crystal & case & method & result \\
\hline
rearranged form of bare monoclinic HfO2(001), then modified (added HCl: 0.9 per nm²) & recoil ejection of OH from the surface, single trajectory, recoil energy 7.646 eV, whole OH group kicked along the outward surface normal, 2 O–Hf bonds to the surface, group's O atom 0.94 Å below the topmost atom, 1.06 nm² cell, 0 K & r2SCAN molecular dynamics & gain in potential energy (at 73.22 fs) 6.29 eV \\
bare TiN(100) + 8.4 O/nm² & recoil ejection of O from the surface, 0.71 nm² slab at 0 K, outermost O with 2 bonds to substrate Ti, launched at 11.04 eV along the outward normal, single run & r2SCAN molecular dynamics & gain in potential energy (at 4.76 fs) 1.31 eV; gain in potential energy (at 10.06 fs) 3.86 eV; gain in potential energy (at 15.3 fs) 5.66 eV; gain in potential energy (at 22.61 fs) 6.84 eV; gain in potential energy (at 31.05 fs) 7.72 eV; gain in potential energy (at 40.64 fs) 8.25 eV \\